First-principles data

At the LAK + Landauer transport level, the a fault with a vector of about [0.65 -0.62 0.57], which began as the antiphase boundary on (2 3 1) with displacement vector 1/2[1 -1 1] in CsCl-type OsAl (remark: the same calculation in r2SCAN missed its lab check on pure metals' clean boundaries; it slid to another displacement vector as it relaxed) shows an ASR (area-specific resistance) of 1.44 fΩ m², an average reflection probability R of 65.9 % and an area-normalized Landauer conductance of 0.4589 ×10¹⁵ S/m². According to LAK + Landauer transport, the Σ75 (7-51)[11-2] symmetric tilt grain boundary in rock-salt TaC (remark: the same calculation in r2SCAN missed its lab check on pure metals' clean boundaries; a lower structure may exist) has an ASR (area-specific resistance) of 1.44 fΩ m², an average reflection probability R of 61.0 % and an area-normalized Landauer conductance of 0.4236 ×10¹⁵ S/m². According to LAK + Landauer transport, the N-terminated rock-salt TaN(111) / C54 TiSi2(001) junction (lowermost crystal listed first, lattice-matched at 7:3 surface cells with up to 0.3% strain, close-packed rows rotated in plane by 18° from the preceding crystal's, axes a, b, c in order of increasing length) (remark: the same calculation in r2SCAN missed its lab check on sharp joins of pure metals; an idealized interface; a layer is distorted or partly rebuilt) has an ASR (area-specific resistance) of 2.48 fΩ m², a mean electron reflection probability for incidence from the upper TiSi2 of 50.4 % and an area-normalized Landauer conductance of 0.2703 ×10¹⁵ S/m². According to PBEsol + Landauer transport, the Σ31 (51-60) twin boundary in WC-type TaN (remark: the same calculation in r2SCAN missed its lab check on pure metals' clean boundaries; a lower structure may exist; sensitive to the cell, as the crystal has few channels) has an ASR (area-specific resistance) of 118 fΩ m², an average reflection probability R of 84.2 % and an area-normalized Landauer conductance of 0.007148 ×10¹⁵ S/m².